[DFT-r2SCAN] ZrFe4Ga4Al4 in I4/mmm: magnetic moment per atom = 0.53 Bohr magnetons per atom
[DFT-PBE] Li2MgGeSe4 in Pmn2_1: mean atomic volume = 24.9 Å³ per atom
[DFT-r2SCAN] TaTc2Si in Fm-3m: ΔEf = -0.54 eV atom⁻¹
[r2SCAN+rVV10] CuMgI3 in C222: mean atomic volume = 34.0 Å³ per atom